Calculated properties

tetragonal BaTiO3, Mo_Ti center, chemical potentials referenced to the elemental phases by rev-vdW-DF2 with HSE06 band edges (remark: the perfect host is probably unstable at 0 K; not checked against measurements) → formation energy with Fermi level in mid gap 1.94 eV, most stable charge with Fermi level in mid gap 2 e
one Cr atom on free-standing pristine monolayer 1H-WSe2, at the transition state for passing through by r²SCAN+rVV10 → deformation energy of the sheet 5.58 eV
CH2NH on the Hf/N-terminated (100) surface of HfN by optB88-vdW//rev-vdW-DF2 (remark: the same calculation in rev-vdW-DF2 missed its lab check) → adsorption energy (negative if bound) -2.14 eV, formation energy (against CH4(g), NH3(g) and H2(g)) 0.21 eV
aminated monoclinic HfO2(001), with 3.8 bridging NH2 and 3.8 bridging OH per nm², after adsorbing 3.8 HCl per nm², 1.05 nm² cell by r²SCAN+rVV10 (remark: a rebuilt layer, which a real surface needn't reach; from a provisional projection; the starting surface has a lower form) → mean ICOHP of the intact back bonds to Hf before the modification (surface N bonded to 1 H of the added atoms) -4.45 eV, mean ICOHP of the intact back bonds to Hf after the modification (surface N bonded to 1 H of the added atoms) -3.15 eV
gaseous W(C6H6)(CO)3, name: (benzene)tricarbonyltungsten by ωB97M-V//ωB97X-D3(BJ) (remark: not checked against measurements) → vertical ionization energy 7.19 eV, adiabatic ionization energy 7.03 eV, adiabatic electron affinity 0.28 eV, anion vertical detachment energy 0.95 eV
initially bare TiN(100), then modified (added O: 1.4 per nm²), recoil ejection of O from the surface, kick along the outward normal to the O atom, which has 1 O-Ti bond to the surface and is outermost, 0.71 nm² cell at 0 K by r²SCAN+rVV10 on r²SCAN geometries (remark: not checked against measurements; may be of another electronic state than r2SCAN's) → frozen-atom removal energy (to take neutral O far away with every atom frozen) 7.70 eV
Pd at the Cu(111)/bcc Ta(110) coincidence interface, 1 solute per 0.78 nm², 14:10 surface unit cell match, twist angle 10.2°, Ta strain 3.1% and -2.7% by RPBE (remark: the same calculation in r2SCAN missed its lab check; an idealized interface, with no sites tried inside the Ta; the conductor would break within itself first) → Rice-Wang change in the work of separation per solute atom (negative if embrittling) (solute on the Ta fracture surface) -0.50 eV
amorphous In-Ga-Zn oxide (In:Ga:Zn = 1:1:2), Ga atom (neighbours O at 1.82, 1.83, 1.84 and 1.85 Å; nearest metal Ga at 2.99 Å; 3.81 Å from the defect) at interstitial H (charge +1; as a hydroxyl; nearest metals Zn at 2.3 Å, Zn at 2.6 Å, Zn at 2.6 Å, In at 2.7 Å and In at 2.8 Å) by LAK on r²SCAN geometries (remark: such values missed their lab check; a learned potential made the glass) → quadrupole coupling C_Q of ⁷¹Ga 7.0 MHz, field-gradient asymmetry η 0.72
Pt adatoms on a Pt(111) slab, slab area 1.29 × 10⁻¹⁴ cm² per cell by optB88-vdW//rev-vdW-DF2 (remark: not checked against measurements) → mean formation energy per adsorbate (0.8 per nm², against Pt(s)) 1.11 eV, mean formation energy per adsorbate (14.8 per nm², against Pt(s)) 0.03 eV, mean formation energy per adsorbate (16.3 per nm², against Pt(s)) 0.02 eV
a-TiO2 with a surface OH coverage of 4.1 per nm², MoO2Cl2 adsorbed on a full inhibitor layer of trimethoxy(propyl)silane (bound by Si(nPr)(OMe)3 + H* → SiC5H13O2* + CH4O; 2.0 per nm²), less one molecule per cell,, 1.46 nm² of surface per supercell by transition-state theory on r²SCAN+rVV10 (remark: not checked against measurements; one patch of a glass that a learned potential made; with estimated vibrations) → Arrhenius activation energy of molecular desorption (400 °C) 1.23 eV, log10 of the prefactor of molecular desorption in s⁻¹ (400 °C) 17.5, log10 of the rate constant of molecular desorption in s⁻¹ (250 °C) 5.6, log10 of the rate constant of molecular desorption in s⁻¹ (400 °C) 8.3, log10 of the rate constant of molecular desorption in s⁻¹ (550 °C) 9.9
TaCl5 adsorption complex on clean Co(0001), non-dissociative adsorption, θ = 1.19 nm⁻² by vdW-DF2 (remark: the same calculation in r2SCAN+rVV10 missed its lab check) → adsorption energy (negative if bound) -1.18 eV
α-Al2O3, In_Al center, charge -1, spin 1/2, about C3 symmetry, nucleus: O with 4 Al at 1.86 to 1.99 Å, 3.12 Å from the atom with the most spin, mean of 3 alike by HSE06 hybrid DFT (remark: this charge is never the stable one) → net p spin on the atom (in its PAW sphere) 0.007 electrons